Simulation summary

r²SCAN predicts that the bcc Mo Σ5 (310)[001] symmetrical tilt grain boundary containing Mn (with 1.27 solute atoms per square nanometre) (remark: this method missed its lab check) has a segregation energy from its most stable site in bulk Mo (negative if bound) (most stable site) of -0.22 eV.